DFT results

Task: estimate the PBE result for YAlO3 (space group R-3c) (+3.38% shear strain between [0001] and [1-100]).
Answer: E(ε) − E(0) 4.034 meV/atom and τ 3.636 GPa